[vdW-DF-cx] monoclinic NbPtS₂Se₂ (Pm, monoclinic): density of states within about 0.2 eV of the Fermi level = 0.527 states/eV per atom
[GGA-PBEsol] FeAl5 (P-62m), spins alternating (0001) planes: volume = 14.2 Å³/atom
[evGW@r2SCAN] tetragonal MgAg₂SnS₄ (P-42m, tetragonal): theoretical smallest direct gap = 1.986 eV
[HISS+SOC] cubic C₄H₆AuF₆N₂P (Pa-3, cubic), -2% [110] uniaxial strain (remark: doubtful: the cells may differ in a second way, such as a distortion that only some of them made, so their differences needn't come from the stated change): theoretical smallest direct gap = 6.048 eV
[GGA-PBEsol] cubic TiLaO₃ (Pm-3m, cubic): formation energy = -3.33 eV/atom
[LDA] hexagonal FePb (P6/mmm, hexagonal): formation energy = 0.34 eV/atom
[AM05] tetragonal MgCdZn₂Se₄ (I-42m, tetragonal): volume = 24.8 Å³/atom
[GGA-PBEsol] Li3CdIr4Rh4Al4 (P-43m): formation energy = -0.50 eV/atom
[G0W0+BSE] Na2H4GaO4Cl (P4/nmm): binding energy of the lowest direct exciton = 1.273 eV, refractive index at 589 nm with excitons = 1.598
[LDA] tetragonal PdRuSi₂ (P4mm, tetragonal): volume = 13.2 Å³/atom
[r2SCAN+D3(BJ)] monoclinic C₂H₆Se₆ (P2₁/c, monoclinic): volume = 18.6 Å³/atom
[r²SCAN] orthorhombic Ti₂CuAl (Pmmm, orthorhombic), ε_biax = +3% in the (001) plane, all other strains zero: mean distance to the nearest neighbour = 2.590 Å, shortest distance from Al to its first shell of neighbours = 2.607 Å, longest distance from Al to its first shell of neighbours = 2.956 Å
[GGA-PBEsol] tetragonal V₅Ir₄Pd (P4/mmm, tetragonal): formation energy = -0.46 eV/atom
[GGA-PBEsol] monoclinic InAl₃N₂As₂ (Cm, monoclinic): formation energy = -0.42 eV/atom
[GGA-PBEsol] orthorhombic Ge₅CdSe₄Te₂ (Pmm2, orthorhombic): density of states within about 0.4 eV of the Fermi level = 0.368 states/eV per atom
[r²SCAN] RaAgSF (P4/nmm), +3% uniaxial strain along [001], other dimensions held: mean electron effective mass = 0.30 m_e